DFT results

Task: estimate the rev-vdW-DF2 result for an ultrathin sheet of Sc2Ge2S5 (P-3m1, no. 164) (number of layers: 1).
Answer: electron affinity 5.2 eV

Task: estimate the r2SCAN result for the (001) surface of MnP-type NiSi (Pnma) (11.2 Å film).
Answer: E_vac − EF 4.5 eV
As measured, NiSi (Pnma) has a work function of 4.82 eV.